With r2SCAN, we obtain for aluminum lanthanum oxide glass (Al0.5La0.5O1.5) (remark: a learned potential made the glass) a static relative permittivity of 17.3. With r2SCAN, we obtain for Te-Se-Sb-As glass (31 at.% Se, 19 at.% Sb and 12 at.% As, balance Te) (remark: a learned potential made the glass) a static relative permittivity of 31.2. Calculations on HfLaAlON glass (17.3 at.% Hf, 12.5 at.% La, 10.5 at.% Al, 41.2 at.% O and 18.5 at.% N) with r2SCAN (remark: a learned potential made the glass) yield a static relative permittivity of 19.8. With r2SCAN, we obtain for amorphous W54Ta33N13 (remark: a learned potential made the glass) a dens. of 16.87 g/cc, an average atomic coordination of 11.8, a mean bond length of 2.847 Å and a formation energy per atom (E_form) of 0.0598 eV per atom.